First-principles data

1. bare bixbyite In2O3(111), surface In atom (bonded to 5 O, and to N of the adsorbate; 1.0 Å below the adsorbate-free surface's top heavy atom; one of 2 alike) beside intact adsorbed Hf(NMe2)4, coverage 0.56 per nm²: r²SCAN+rVV10 d_min(In–O) 2.14 Å, longest In–O bond length 2.31 Å, bond length between surface In and adsorbate N 2.30 Å